Formula & Space group & System & Functional & Remark & Density of states within about 0.2 eV of the Fermi level [states/eV per atom] \\
\hline
(110)-oriented tetragonal La₃ZnIn₂ surface & P4/mmm, #123 & thickness t = 5.3 Å & BLYP & doubtful & 1.077 \\
Ti2Rh & Cmcm & (001) surface, 8.7 Å film & r2SCAN+D3(BJ)-ATM & - & 1.051 \\